## monoclinic HfO2 [P2_1/c], vacancy–W defect pair (VO–WHf), charge +1, spin 1/2, on the O site with 4 Hf at a mean 2.20 Å, about C1 symmetry, nucleus: Hf with 7 O at 2.04 to 2.23 Å, 3.38 Å from the atom with the most spin
HSE06 results
remark: hardly checked against measurements for such a metal; the isotropic part lacks core polarization
isotropic component of the ¹⁷⁷Hf hyperfine tensor: 23.4 MHz
¹⁷⁷Hf dipolar HFC A_dip (A∥ = A_iso + 2A_dip): 0.64 MHz